Computed values

Crystal & System & Functional & Remark & Result \\
\hline
N-terminated rock-salt TaN(111) / hcp Ru(0001) junction & listed from the bottom up, matched at 3:4 surface cells, strained by up to 0.2%, each crystal's close-packed rows turned from the last one's by 30° & DFT-r2SCAN & an idealized interface & area-normalized net Bader charge of the bottom TaN slab -2.7 e/nm²; net charge per unit area of the top Ru from Bader analysis 2.7 e/nm² \\
junction between the nitrogen-terminated (111) face of rock-salt TaN and the (111) face of face-centered cubic rhodium & listed from the bottom up, matched at 3:4 surface cells, strained by up to 0.1%, each crystal's close-packed rows turned from the last one's by 30° & DFT-r2SCAN & an idealized interface; a lower structure may exist & area-normalized net Bader charge of the bottom TaN slab -2.0 e/nm²; net charge per unit area of the top Rh from Bader analysis 2.0 e/nm² \\